Calculated properties

At the PBEsol on r2SCAN+rVV10 geometries level, an unsupported (101) nanosheet comprising 5 cationic layers of t-Hf₀.₅Zr₀.₅O₂ (P42/nmc) (indexed on a 3.6 × 3.6 × 5.2 Å cell, Hf and Zr in alternate planes, with 1 H2O taken up on each face per 45 Å² cell) (remark: the same calculation in r2SCAN+rVV10 missed its lab check; the bare film is only metastable) shows a mean H₂O uptake energy per molecule, relative to the adsorbate-free film (negative if downhill) of -1.670 eV.
According to r2SCAN on r2SCAN+rVV10 geometries, a substrate-free HfO₂ film with a thickness of 5 cation layers, cut parallel to the (111) plane of the polar Pca21 crystal (polar axis c, with 1 × (O replaced by N on the positive face and H⁺ added on the negative face) per 45 Å² cell) (remark: not checked against measurements) has a reaction energy per pair of surface charges added to the bare film, consuming NH₃ and releasing H₂O (negative = favorable) of 0.461 eV.